{"compound": "tetragonal ordered RuGe0.5Si0.5", "space_group": "P4/mmm", "method": "r2SCAN meta-GGA", "average DOS within approximately ±0.4 eV of the Fermi level [states/eV per atom]": 0.162}
{"compound": "trigonal Se4SnTi", "space_group": "P-3m1", "system": "neutral tin monovacancy, calculated in a cell of 24 atoms", "method": "PBE+D3(BJ)", "average DOS within approximately ±0.4 eV of the Fermi level [states/eV per atom]": 0.330}
{"compound": "monoclinic ordered Zr0.5Ti0.5N", "space_group": "Pm", "system": "titanium-site hafnium (site 1 of 3), site fraction 1/6", "method": "PW91", "average DOS within approximately ±0.4 eV of the Fermi level [states/eV per atom]": 0.408}
{"compound": "Y2AlSi2", "space_group": "Immm", "system": "Ga substituting for Si, 6.25% Ga", "method": "DFT (PBE)", "average DOS within approximately ±0.4 eV of the Fermi level [states/eV per atom]": 0.467}